DFT results

Zr₂Ni₂ZnGe (space group Amm2, no. 38), uniaxially strained by -1% along [010]; PBEsol; D(E) averaged from about 0.4 eV below to about 0.4 eV above EF: 1.021 states/eV per atom; largest atomic spin magnetic moment: 0.000 μ_B
WPt₆Al₆ (space group Cm, no. 8); PBE; D(E) averaged from about 0.4 eV below to about 0.4 eV above EF: 0.401 states/eV per atom
PdPt₃Ni₄Si₈ (space group Pm, no. 6), 20 GPa; PBEsol; D(E) averaged from about 0.4 eV below to about 0.4 eV above EF: 0.254 states/eV per atom
Ge₂SSe₃ (space group P3̄m1, no. 164); LDA; D(E) averaged from about 0.4 eV below to about 0.4 eV above EF: 0.291 states/eV per atom
palladium(II) selenide (space group P4₂/m, no. 84), +3% (001) biaxial strain; RPBE (remark: doubtful); D(E) averaged from about 0.4 eV below to about 0.4 eV above EF: 0.270 states/eV per atom
Nb₂WMoS₈ (space group Pmm2, no. 25), uniaxially strained by +3% along [100]; revTPSS (remark: doubtful); D(E) averaged from about 0.4 eV below to about 0.4 eV above EF: 0.431 states/eV per atom
Ba₃SrZr₂Nb₂O₁₂ (space group I4mm, no. 107); r2SCAN; D(E) averaged from about 0.4 eV below to about 0.4 eV above EF: 0.200 states/eV per atom
Ti₂SiGe₃ (space group C222, no. 21); PBE (remark: doubtful: the average over energy may be far from the value at the Fermi level itself, and can even change the other way); D(E) averaged from about 0.4 eV below to about 0.4 eV above EF: 0.354 states/eV per atom